{"formula": "α-cristobalite SiO2", "sg": "P41212", "case": "+4.5% shear strain between [001] and [110]", "xc": "GGA-PBEsol", "mean electron mass [electron masses]": 0.54, "measured": "SiO2 (amorphous): electron mass = 0.5 m_e (film, tunnelling effective mass, thermally grown thin oxide, Fowler-Nordheim tunnelling)"}
{"formula": "LiCu3", "sg": "Pm-3m", "xc": "r²SCAN", "volume [Å³ per atom]": 11.5}